Computed values

orthorhombic Ba2InTe5Y [Cmc2_1] / r2SCAN+SOC (remark: The undoped crystal's own electrons and holes change the coefficient by 10 μV/K or more up to 10¹⁸ per cm³ at 900 K, and the second set's often at heavier doping and lower temperature too. Those values hang on the gap, and on giving electrons and holes the same relaxation time. r2SCAN usually makes a gap too narrow. HSE06 gives these bands a gap of 1.14 eV) / intrinsic a-axis conductivity per unit relaxation time (σa/τ) at T = 600 K 0.0015 ×10¹⁸ per Ω m s / intrinsic a-axis conductivity per unit relaxation time (σa/τ) at T = 900 K 0.046 ×10¹⁸ per Ω m s / undoped electrical conductivity over relaxation time along the b axis at 600 K 0.00045 ×10¹⁸ per Ω m s / undoped electrical conductivity over relaxation time along the b axis at 900 K 0.011 ×10¹⁸ per Ω m s / ratio of c-axis electrical conductivity to relaxation time at 600 K without doping 0.00089 ×10¹⁸ per Ω m s / ratio of c-axis electrical conductivity to relaxation time at 900 K without doping 0.026 ×10¹⁸ per Ω m s